Calculated properties

| Crystal | Symmetry | Case | Functional | Remark | Result |
|---|---|---|---|---|---|
| TiMnIrGe | F-43m | - | HSE | - | calculated minimum direct band gap 2.014 eV; isotropic shear modulus μ (Hill approximation) 137.9 GPa; VRH-averaged elastic modulus E 348.0 GPa; elastic stiffness c11 413.4 GPa; elastic stiffness c12 158.9 GPa; elastic stiffness c44 145.5 GPa |
| Mn5Al3 | I4/mcm | - | GGA-PBEsol | without LO-TO splitting | highest optical phonon frequency at Γ 418 cm^-1 |
| Cu9In2Ge | P4/mmm | -1% biaxial strain in the (110) plane | LDA | - | volume 12.5 Å^3/atom |
| Bi2S2Te | Immm | - | HSE | - | density 6.240 g/cc; mean distance to the closest neighbouring atom 2.861 angstrom; a 4.234 angstrom; lattice parameter b 5.502 angstrom; c-axis lattice parameter 13.93 angstrom; avg. NN distance at the Bi site (6 neighbors) 2.907 angstrom |
| In4AsPSb2 | I-4 | - | HSE | - | calculated minimum direct band gap 0.487 eV |
| FeZn12 | Im-3 | - | PET-OMat-S (machine-learned potential) | - | volume 15.0 Å^3/atom |
| WFeIr6 | P4/mmm | - | LDA | - | average DOS within approximately ±0.4 eV of the Fermi level 0.755 states/eV per atom; max. atomic spin moment ms 2.679 Bohr magnetons |
| Co2NiAg3 | P3m1 | -1% biaxial strain in the (0001) plane | OFR2 | - | net spin moment 0.70 μ_B/atom |